Calculated properties

Crystal & Symmetry & System & Method & Ionization energy [eV] & experimental value \\
\hline
SrCd$_2$P$_2$(0001) slab & P$\bar{3}$m1, trigonal & thickness t = 7.3 Å & DFT-PBE & 4.20 & - \\
zincblende CdSe(110) slab & F$\bar{4}$3m, cubic & thickness t = 6.5 Å & PBE0@PBE & 6.56 & CdSe (phase not stated): ionisation energy 6.62 eV (single crystal, (110) face, 1x1 surface) \\
boron subarsenide (B$_6$As) & - & (0001) surface, thickness t = 7.9 Å & DFT-HSE06 & 6.03 & - \\
ordered Mg$_{0.5}$Hg$_{0.5}$Se(11$\bar{2}$0) slab & P3m1, trigonal & thickness t = 8.5 Å & DFT (LDA) & 5.98 & - \\